First-principles data

| Formula | Case | Theory | Remark | Thermochemical threshold energy at 0 K [eV] |
|---|---|---|---|---|
| the gas-phase dissociative electron attachment e⁻ + GeF2I2 → GeFI2⁻ + F | - | ωB97M-V//ωB97X-D3(BJ) | not checked against measurements | 1.09 |
| Ni(PF3)3⁺ + PF3⁻ channel in the electron-impact ion-pair dissociation of gas-phase Ni(PF3)4 | - | PBE0-D3(BJ)//ωB97X-D3(BJ) | not checked against measurements; the double hybrid and the other functionals disagree | 9.54 |
| gas-phase dissociative attachment (e + ZnCl(OSiH3) → SiH3O⁻ + ZnCl) | - | PBE0-D3(BJ)//ωB97X-D3(BJ) | not checked against measurements | 1.12 |
| gas-phase dissociative electron attachment e⁻ + HfCl4(NCMe) → HfCl4⁻ + MeCN | NCMe: acetonitrile | r2SCAN-D4//ωB97X-D3(BJ) | not checked against measurements | -0.39 |
| gas-phase dissociative electron attachment e⁻ + SiCl(OMe)2 → SiCl(OMe)⁻ + OCH3 | - | r2SCAN-D4//ωB97X-D3(BJ) | not checked against measurements | 2.34 |
| WHCl⁻ + H dissociation channel of electron attachment to an isolated WH2Cl molecule | - | PBE0-D3(BJ)//ωB97X-D3(BJ) | not checked against measurements | 1.44 |
| gas-phase dissociative ionization e⁻ + SnMe(NH2)2 → Sn(NH2)2 + CH3⁺ + 2 e⁻ | - | r2SCAN-D4//ωB97X-D3(BJ) | not checked against measurements | 10.97 |
| reaction CF3CF=CHF(g) + e⁻ → CF3CFCH(g) + F⁺(g) + 2e⁻ | parent molecule: (Z)-1,2,3,3,3-pentafluoropropene | PBE0-D3(BJ)//ωB97X-D3(BJ) | - | 22.59 |
| the gas-phase dissociative ionization e⁻ + AgCl(C2H4) → Ag(C2H4) + Cl⁺ + 2 e⁻ | - | CCSD(T)//ωB97X-D3(BJ) | not checked against measurements | 17.11 |
| loss of Cl⁻ from AlCl3 on gas-phase electron attachment to leave neutral AlCl2 | - | CCSD(T)//ωB97X-D3(BJ) | not checked against measurements | 1.44 |
| the gas-phase dissociative ionization e⁻ + RuHCl2 → RuCl2⁺ + H + 2 e⁻ | - | CCSD(T)//ωB97X-D3(BJ) | not checked against measurements | 12.07 |
| gas-phase dissociative electron attachment e⁻ + VO(OiPr) → VO⁻ + OiPr | - | CCSD(T)//ωB97X-D3(BJ) | not checked against measurements; some of this molecule's thresholds have a large triples correction; spin-contaminated | 3.01 |